When Li3Ca2USe6 (C2/m) is calculated with DFT (r2SCAN), the electron mass (along a) is 4.2 m_e and the electron mass (along b) is 4.3 m_e.

When KCo2ScCl8 (C2/m) is calculated with r2SCAN+U+rVV10, the electron mass (along b) is 18 m_e, the electron mass (at 13° from a) is 21 m_e and the electron mass (at 13° from the normal to the ab plane) is 47 m_e.

When La2ScRhO6 (P21/c) is calculated with DFT (r2SCAN), the electron mass (at 2° from the normal to the ab plane) is 0.75 m_e and the electron mass (across that direction) is 1.6 m_e.

When Li3Ce3USe8 (R-3m) is calculated with r2SCAN+rVV10, the electron mass (in the ab plane) is 4.2 m_e and the electron mass (along c) is 42 m_e.